Calculated properties

1. Al2 As1 Sb1 in P-4m2, #115, substitutional silicon on the arsenic site, chemically ordered alloy, growth conditions giving the lowest formation energy, Δμ(Si) = 0 eV, Δμ(As) = -1.22 eV with respect to elemental Si and As: r2SCAN+rVV10 with HSE06 band edges (remark: not checked against measurements) E_f(q = 0, E_F = E_VBM) 1.14 eV, E_f(q = -1, E_F = E_VBM) 1.25 eV, formation energy for E_F in the middle of the band gap 0.58 eV
2. O4 Sn1 Zn2 in P4122, #91, substitutional cobalt on the tin site, optimal growth conditions for doping, Co at -2 eV and Sn at -3.41 eV on a chemical-potential scale where the pure elements are 0: r2SCAN with HSE06 band edges (remark: not checked against measurements) E_f(q = +1, E_F = E_VBM) 0.23 eV, E_f(q = 0, E_F = E_VBM) 1.19 eV, E_f(q = -1, E_F = E_VBM) 3.17 eV, formation energy for E_F in the middle of the band gap 1.19 eV
3. 2H-MoSe2, substitutional barium on the molybdenum site, μ_i = μ_i(pure element) for every species: hybrid DFT (HSE06) (remark: not converged with the cell's size; a hybrid suits this metal reservoir poorly; not checked against measurements) E_f(q = 0, E_F = E_VBM) 5.50 eV
4. Mg1 Se2 Zn1 in P-4m2, #115, silicon interstitial defect, ordered alloy, elemental reference states for all atomic chemical potentials: hybrid DFT (HSE06) (remark: a lower state may be missing; the guest may have taken a host atom's site; not checked against measurements) E_f(q = +4, E_F = E_VBM) -1.03 eV
5. 2H-MoTe2 in P63/mmc, #194, silver interstitial defect, under the most favourable growth conditions for the dopant, Δμ_Ag = 0 eV relative to the elemental phase: r2SCAN+rVV10 with HSE06 band edges (remark: a lower state may be missing; not checked against measurements) E_f(q = +1, E_F = E_VBM) 0.75 eV, E_f(q = 0, E_F = E_VBM) 1.88 eV, formation energy for E_F in the middle of the band gap 1.35 eV
6. Mg1 O2 Zn1 in Pmc21, #26, substitutional barium on the magnesium site, chemically ordered alloy, growth conditions giving the lowest formation energy, Δμ(Ba) = -4.66 eV, Δμ(Mg) = -4.85 eV with respect to elemental Ba and Mg: r2SCAN with HSE06 band edges (remark: the host itself is unstable; the chemical potentials are unsure; not converged with the cell's size; not checked against measurements) E_f(q = 0, E_F = E_VBM) 1.43 eV, formation energy for E_F in the middle of the band gap 1.43 eV
7. Al3 In1 P4 in P-43m, #215, substitutional yttrium on the aluminum site, chemically ordered alloy, growth conditions giving the lowest formation energy, Δμ(Y) = -3 eV, Δμ(Al) = -0.74 eV with respect to elemental Y and Al: r2SCAN with HSE06 band edges (remark: the defect may not keep this charge in a larger cell; not checked against measurements) E_f(q = +1, E_F = E_VBM) 2.37 eV, E_f(q = -1, E_F = E_VBM) 4.72 eV, E_f(q = -2, E_F = E_VBM) 7.76 eV
8. orthorhombic Sb2Se3 in Pnma, B on Se's site, on the 4c site with 5 Sb neighbours at a mean 3.00 Å, in the growth that favours it most, with chemical potentials relative to the elements of -0.08 eV for B and -0.48 eV for Se: r2SCAN+rVV10 with HSE06 band edges (remark: a lower state may be missing; an unsure finite-size correction; not checked against measurements) E_f(q = +5, E_F = E_VBM) -1.13 eV